DFT results

Calculations on orthorhombic Na2SnSCl2 (space group No. 44) with r2SCAN+rVV10 yield a net magnetic moment of 0.00 μB per atom. With r2SCAN, we obtain for monoclinic Sc6Si10O29 (space group No. 5) a net magnetic moment of 0.00 μB per atom. Calculations on tetragonal MgBe2S3 (space group No. 119) with HSE06 yield a net magnetic moment of 0.00 μB per atom. With r2SCAN+rVV10, we obtain for tetragonal InSn2Br5 (space group No. 140) a net magnetic moment of 0.00 μB per atom. Calculations on cubic LiSiB (space group No. 216) with r2SCAN yield a net magnetic moment of 0.00 μB per atom. With r2SCAN+rVV10, we obtain for orthorhombic Zn2BeSe3 (space group No. 36) a net magnetic moment of 0.00 μB per atom. Calculations on trigonal Mg6HfN2 (space group No. 164) with r2SCAN yield a net magnetic moment of 0.00 μB per atom. Calculations on rhombohedral Ge5SeS4 (space group No. 160) with r2SCAN yield a net magnetic moment of 0.00 μB per atom. Calculations on tetragonal BeGa2S4 (space group No. 82) with r2SCAN+rVV10 yield a net magnetic moment of 0.00 μB per atom. Calculations on Zr3Al (space group Pm-3n) with r2SCAN (remark: the magnetic order is undecided) yield a net magnetic moment of 0.10 μB per atom. With r2SCAN+rVV10, we obtain for trigonal KLaCd2Te2S2 (space group No. 164) a net magnetic moment of 0.00 μB per atom. Calculations on monoclinic Sr2CdIrO6 (space group No. 14) with r2SCAN yield a net magnetic moment of 0.00 μB per atom. With r2SCAN, we obtain for trigonal NaMn2Te3 (space group No. 164) a net magnetic moment of 1.50 μB per atom. With HSE06, we obtain for SrLaAlSiO6 (space group F-43m) a net magnetic moment of 0.00 μB per atom. With HSE06, we obtain for In2WO4 (space group P-3m1) a net magnetic moment of 0.00 μB per atom. Calculations on orthorhombic BaGeO2 (space group No. 63) with r2SCAN yield a net magnetic moment of 0.00 μB per atom. With r2SCAN, we obtain for tetragonal WRe4Al4 (space group No. 139) a net magnetic moment of 0.00 μB per atom. Calculations on orthorhombic HgZnTe2 (space group No. 33) with HSE06 yield a net magnetic moment of 0.00 μB per atom. With r2SCAN, we obtain for tetragonal YNi2Si2 (space group No. 139) a net magnetic moment of 0.00 μB per atom. With r2SCAN+rVV10, we obtain for monoclinic Cu2HfTe3 (space group No. 12) a net magnetic moment of 0.00 μB per atom. With r2SCAN, we obtain for HfPd5Al2 (space group I4/mmm) a net magnetic moment of 0.00 μB per atom. Calculations on Sc6Sn2O (space group P-3m1) with r2SCAN (remark: the magnetic order is undecided) yield a net magnetic moment of 0.54 μB per atom. Calculations on hexagonal ThIrSb (space group No. 189) with r2SCAN yield a net magnetic moment of 0.00 μB per atom. Calculations on Nb6PtAs (space group Pm-3) with r2SCAN+rVV10 (remark: the magnetic order is undecided) yield a net magnetic moment of 0.18 μB per atom.